Computed values

We ran HSE06 on a complex of hydrogen at an interstitial site and a silicon-on-nitrogen antisite in beta-silicon nitride in No. 176 (charge +1, spin 1/2, on the N site with 3 Si at a mean 1.74 Å, about Cs symmetry, nucleus: H with 1 Si at 1.47 Å, part of the defect, 1.47 Å from the atom with the most spin) (remark: this charge is never the stable one) and found that its ¹H isotropic hyperfine coupling constant is -14.7 MHz, its ¹H dipolar hyperfine coupling T (A∥ = a_iso + 2T) is 3.78 MHz, its Voronoi spin population of the atom is 0.002 electrons and its PAW-sphere s spin population of the atom is -0.004 electrons.
We ran DD-PBE0 on HSE06 geometries on a vacancy of C next to interstitial H in 3C-SiC in F-43m (3C polytype, charge 0, spin 1/2, about C2v symmetry, nucleus: H with 2 Si at 1.63 to 1.66 Å, part of the defect, 1.63 Å from the atom with the most spin) and found that its ¹H isotropic hyperfine coupling constant is -62.6 MHz, its ¹H dipolar hyperfine coupling T (A∥ = a_iso + 2T) is 22.2 MHz and its Voronoi spin population of the atom is 0.155 electrons.
When a complex of hydrogen at an interstitial site and the arsenic vacancy in zinc-blende gallium arsenide (charge +1, spin 1/2, about Cs symmetry, nucleus: H with 1 Ga at 1.60 Å, part of the defect, 2.79 Å from the atom with the most spin) is calculated with HSE06 (remark: this charge is never the stable one), the ¹H isotropic hyperfine coupling constant is 19.5 MHz, the ¹H dipolar hyperfine coupling T (A∥ = a_iso + 2T) is 5.41 MHz, the Voronoi spin population of the atom is 0.096 electrons, the PAW-sphere s spin population of the atom is 0.005 electrons and the l = 1 component of the spin population in the atom's PAW sphere is 0.002 electrons.
When a vacancy of Al next to interstitial H in wurtzite AlN in P63mc (charge 0, spin 1, about Cs symmetry, nucleus: H with 1 N at 1.03 Å, part of the defect, 2.65 Å from the atom with the most spin) is calculated with DD-PBE0 on HSE06 geometries, the ¹H isotropic hyperfine coupling constant is 0.74 MHz, the ¹H dipolar hyperfine coupling T (A∥ = a_iso + 2T) is -1.29 MHz and the Voronoi spin population of the atom is 0.009 electrons.
We ran r2SCAN on HSE06 geometries on a complex of hydrogen at an interstitial site and hydrogen at an interstitial site in rutile titanium dioxide in No. 136 (charge 0, spin 1, about C1 symmetry, nucleus: H with 1 O at 0.98 Å and 1 Ti at 2.38 Å, part of the defect, 4.92 Å from the atom with the most spin) and found that its ¹H isotropic hyperfine coupling constant is 0.02 MHz, its ¹H dipolar hyperfine coupling T (A∥ = a_iso + 2T) is 0.93 MHz and its Voronoi spin population of the atom is 0.001 electrons.
When Fe on Ga's site next to interstitial H in wurtzite GaN in P63mc (charge 0, spin 2, about Cs symmetry, nucleus: H with 1 N at 1.02 Å and 1 Fe at 1.87 Å, part of the defect, 1.87 Å from the atom with the most spin) is calculated with HSE06, the ¹H isotropic hyperfine coupling constant is 0.28 MHz, the ¹H dipolar hyperfine coupling T (A∥ = a_iso + 2T) is 9.53 MHz, the Voronoi spin population of the atom is 0.009 electrons and the l = 1 component of the spin population in the atom's PAW sphere is -0.003 electrons.
When Ga on Si's site next to interstitial H in α-quartz SiO2 in P3221 (charge +1, spin 1/2, about C1 symmetry, nucleus: H with 1 O at 0.98 Å, part of the defect, 3.49 Å from the atom with the most spin) is calculated with DD-PBE0 on HSE06 geometries (remark: HSE06, which gave the structure, may spread the hole too far), the ¹H isotropic hyperfine coupling constant is 0.09 MHz, the ¹H dipolar hyperfine coupling T (A∥ = a_iso + 2T) is 1.56 MHz and the Voronoi spin population of the atom is 0.000 electrons.
We ran DD-PBE0 on HSE06 geometries on a complex of hydrogen at an interstitial site and the gallium vacancy in IGZO in No. 10 (Ga and Zn ordered in rows, charge -1, spin 1/2, about C1 symmetry, nucleus: H with 1 O at 0.98 Å, part of the defect, 2.71 Å from the atom with the most spin) (remark: this charge is never the stable one) and found that its ¹H isotropic hyperfine coupling constant is 0.12 MHz, its ¹H dipolar hyperfine coupling T (A∥ = a_iso + 2T) is 2.98 MHz and its Voronoi spin population of the atom is -0.001 electrons.
We ran HSE06 on interstitial H in C in Fd-3m (charge 0, spin 1/2, about D3d symmetry, nucleus: H with 2 C at 1.13 Å, part of the defect, 1.13 Å from the atom with the most spin) and found that its ¹H isotropic hyperfine coupling constant is -119 MHz, its ¹H dipolar hyperfine coupling T (A∥ = a_iso + 2T) is 78.7 MHz, its Voronoi spin population of the atom is 0.113 electrons, its PAW-sphere s spin population of the atom is -0.023 electrons and its l = 1 component of the spin population in the atom's PAW sphere is 0.063 electrons.
When a complex of hydrogen at an interstitial site and aluminum substituting for silicon in disilicon dinitride oxide in No. 36 (charge +1, spin 1/2, about C1 symmetry, nucleus: H with 1 N at 1.03 Å, part of the defect, 3.11 Å from the atom with the most spin) is calculated with HSE06, the ¹H isotropic hyperfine coupling constant is -0.33 MHz, the ¹H dipolar hyperfine coupling T (A∥ = a_iso + 2T) is 1.80 MHz and the Voronoi spin population of the atom is 0.000 electrons.
When a complex of hydrogen at an interstitial site and hydrogen at an interstitial site in corundum (alumina) (charge -1, spin 1/2, about C1 symmetry, nucleus: H with 2 Al at 1.65 Å, part of the defect, 5.11 Å from the atom with the most spin) is calculated with DD-PBE0 on HSE06 geometries (remark: this charge is never the stable one), the ¹H isotropic hyperfine coupling constant is 0.09 MHz, the ¹H dipolar hyperfine coupling T (A∥ = a_iso + 2T) is 0.57 MHz and the Voronoi spin population of the atom is 0.000 electrons.
When a complex of hydrogen at an interstitial site and nitrogen substituting for oxygen in rutile germanium dioxide in No. 136 (charge +1, spin 1/2, about Cs symmetry, nucleus: H with 1 O at 0.99 Å, part of the defect, 2.85 Å from the atom with the most spin) is calculated with PBEsol on HSE06 geometries, the ¹H isotropic hyperfine coupling constant is 1.02 MHz, the ¹H dipolar hyperfine coupling T (A∥ = a_iso + 2T) is 2.59 MHz and the Voronoi spin population of the atom is 0.000 electrons.
When a complex of hydrogen at an interstitial site and a substitutional silver atom in c-silicon (charge +1, spin 1/2, about C1 symmetry, nucleus: H with 1 Si at 1.55 Å and 1 Ag at 1.77 Å, part of the defect, 2.97 Å from the atom with the most spin) is calculated with r2SCAN on HSE06 geometries, the ¹H isotropic hyperfine coupling constant is -9.39 MHz, the ¹H dipolar hyperfine coupling T (A∥ = a_iso + 2T) is 2.49 MHz and the Voronoi spin population of the atom is 0.024 electrons.
We ran DD-PBE0 on HSE06 geometries on interstitial H next to interstitial H in monoclinic ZrO2 in P21/c (charge +1, spin 1/2, about C1 symmetry, nucleus: H with 1 O at 0.98 Å and 1 Zr at 2.39 Å, part of the defect, 2.39 Å from the atom with the most spin) (remark: this charge is never the stable one) and found that its ¹H isotropic hyperfine coupling constant is 6.62 MHz, its ¹H dipolar hyperfine coupling T (A∥ = a_iso + 2T) is 2.25 MHz and its Voronoi spin population of the atom is 0.011 electrons.
We ran PBEsol on HSE06 geometries on a complex of hydrogen at an interstitial site and hydrogen at an interstitial site in hexagonal boron nitride (at the measured lattice, charge +1, spin 1/2, about Cs symmetry, nucleus: H with 1 N at 1.03 Å, part of the defect, 3.1 Å from the atom with the most spin) (remark: this charge is never the stable one) and found that its ¹H isotropic hyperfine coupling constant is 21.4 MHz, its ¹H dipolar hyperfine coupling T (A∥ = a_iso + 2T) is 1.82 MHz and its Voronoi spin population of the atom is 0.013 electrons.
We ran HSE06 on Fe on Ga's site next to interstitial H in β-Ga2O3 in C2/m (charge +1, spin 5/2, on the Ga site with 6 O at a mean 2.00 Å, about Cs symmetry, nucleus: H with 1 O at 1.05 Å, part of the defect, 2.49 Å from the atom with the most spin) and found that its ¹H isotropic hyperfine coupling constant is -0.19 MHz, its ¹H dipolar hyperfine coupling T (A∥ = a_iso + 2T) is 4.54 MHz and its Voronoi spin population of the atom is 0.002 electrons.
When a complex of nitrogen at an interstitial site and hydrogen at an interstitial site in monoclinic hafnium oxide in No. 14 (charge +1, spin 1/2, about C1 symmetry, nucleus: H with 1 N at 1.05 Å and 1 Hf at 2.48 Å, part of the defect, 1.05 Å from the atom with the most spin) is calculated with DD-PBE0 on HSE06 geometries (remark: this charge is never the stable one), the ¹H isotropic hyperfine coupling constant is -43.9 MHz, the ¹H dipolar hyperfine coupling T (A∥ = a_iso + 2T) is 24.0 MHz and the Voronoi spin population of the atom is 0.037 electrons.
When a complex of hydrogen at an interstitial site and carbon substituting for silicon in zinc-blende SiGe (an ordered alloy, charge 0, spin 1/2, about C3v symmetry, nucleus: H with 1 C at 1.11 Å, part of the defect, 2.16 Å from the atom with the most spin) is calculated with PBEsol on HSE06 geometries, the ¹H isotropic hyperfine coupling constant is -8.80 MHz, the ¹H dipolar hyperfine coupling T (A∥ = a_iso + 2T) is 12.3 MHz and the Voronoi spin population of the atom is 0.104 electrons.
We ran DD-PBE0 on HSE06 geometries on a vacancy of Mg next to interstitial H in MgO in Fm-3m (charge +1, spin 1, about Cs symmetry, nucleus: H with 1 O at 0.98 Å, part of the defect, 3.14 Å from the atom with the most spin) (remark: HSE06, which gave the structure, may spread the hole too far) and found that its ¹H isotropic hyperfine coupling constant is 0.25 MHz, its ¹H dipolar hyperfine coupling T (A∥ = a_iso + 2T) is 2.30 MHz and its Voronoi spin population of the atom is -0.003 electrons.
We ran HSE06 on a complex of hydrogen at an interstitial site and the indium vacancy in c-indium oxide (charge -1, spin 1/2, on the In site with 6 O at a mean 2.19 Å, about C1 symmetry, nucleus: H with 1 O at 0.98 Å, part of the defect, 3.6 Å from the atom with the most spin) (remark: this charge is never the stable one) and found that its ¹H isotropic hyperfine coupling constant is 0.03 MHz, its ¹H dipolar hyperfine coupling T (A∥ = a_iso + 2T) is 1.65 MHz and its Voronoi spin population of the atom is -0.001 electrons.
We ran r2SCAN on HSE06 geometries on a complex of hydrogen at an interstitial site and fluorine substituting for oxygen in HZO in No. 7 (polar orthorhombic phase, Hf and Zr in alternate (001) planes, charge -1, spin 1/2, on the O site with 1 Hf and 2 Zr at a mean 2.11 Å, about C1 symmetry, nucleus: H with 2 Zr at 2.04 to 2.16 Å, 1 Hf at 2.05 Å, 1 F at 2.10 Å and 3 O at 2.24 to 2.32 Å, part of the defect, 2.16 Å from the atom with the most spin) (remark: this charge is never the stable one) and found that its ¹H isotropic hyperfine coupling constant is -18.9 MHz, its ¹H dipolar hyperfine coupling T (A∥ = a_iso + 2T) is -4.88 MHz and its Voronoi spin population of the atom is 0.066 electrons.